First-principles data

At the LDA level, neutral W_i in tetragonal WO3 in P4/nmm (32-atom cell) shows a maximum atom-resolved spin moment of 1.824 Bohr magnetons.
At the PBEsol level, a neutral Sn vacancy (site 2 of 2) in HgZn2Sn3P6 in P-4m2 (24-atom cell) shows a maximum atom-resolved spin moment of 0.000 Bohr magnetons.